Computed values

[dielectric-dependent range-separated hybrid r²SCAN] Al substitutional at the Se site of freestanding single-layer 2H-WSe₂: stable defect charge q (EF = midgap) = 0.00 e, highest stable charge state = 1 e, smallest stable q (signed) = -1 e
[dielectric-dependent range-separated hybrid r²SCAN] vanadium on Mo's site beside O on S's site in free-standing monolayer 2H-MoS2: stable defect charge q (EF = midgap) = -1 e, highest stable charge state = 1 e, smallest stable q (signed) = -1 e
[r²SCAN+rVV10] selenium ad-atom on a single freestanding sheet of 2H-phase MoTe₂: stable defect charge q (EF = midgap) = 0.00 e
[dielectric-dependent range-separated hybrid r²SCAN] substitutional defect Ta_Pt in an unsupported 1T-PtSe₂ sheet one monolayer thick: stable defect charge q (EF = midgap) = 1 e, highest stable charge state = 1 e, smallest stable q (signed) = -1 e